First-principles data

Calculations on tetragonal Ba4SbTe2 (I41/amd, tetragonal) with r2SCAN+rVV10 yield a mean atomic volume of 45.3 A^3/atom.

Calculations on orthorhombic CaCr2S4 (Imma, orthorhombic) with r²SCAN yield a calculated smallest direct gap of 1.25 eV.

Calculations on Y3Pd4P4 (Immm) with r²SCAN yield an absorption cross section per unit volume of a small sphere in water from 400 to 700 nm of 13 μm²/μm³ and an absorption cross section per unit volume of a small sphere in water from 700 to 1350 nm of 7.4 μm²/μm³.

With r²SCAN, we obtain for hexagonal LaNiSi (P63/mmc, hexagonal) a mean Bader atomic volume of lanthanum of 22.2 Å³, a mean Bader atomic volume of nickel of 18.1 Å³ and a mean Bader atomic volume of silicon of 21.4 Å³.